| crystal | space group | theory | shear modulus μ [GPa] | tensile modulus [GPa] | expt. |
|---|---|---|---|---|---|
| MgMnSn | #216 | r2SCAN meta-GGA | 32 | 79 | - |
| V2(PO4)F | I41/amd | r2SCAN+U | 66 | 171 | - |
| Mg12Cd2Zn4Ni3O21 | P-3m1 | r2SCAN+U | 104 | 260 | - |
| BaCdPF | P63mc | r2SCAN meta-GGA | 27 | 70 | - |
| TlCu₃Ti₂S₅ | #63 | r2SCAN meta-GGA | 36 | 93 | - |
| CdHf₂O₅ | #63 | r2SCAN meta-GGA | 53 | 143 | - |
| ScSn₂ | #141 | r2SCAN meta-GGA | 39 | 97 | - |
| NiCoO₂ | #166 | r2SCAN meta-GGA | 83 | 220 | - |
| MnGa3As4 | I-42m | r2SCAN meta-GGA | 22 | 58 | - |
| indium antimonide | #166 | r2SCAN+rVV10 | 21 | 55 | InSb (zincblende, F-43m): shear modulus 24.2 GPa (isotropic polycrystal average), Young's modulus 61.9 GPa (isotropic polycrystal average) |
| Ti₂V₃N₅ | #12 | r2SCAN meta-GGA | 190 | 463 | - |
| LaFeO3 | Cmcm | r2SCAN meta-GGA | 46 | 122 | LaFeO3 (Pnma): Young's modulus 213 GPa (ceramic) |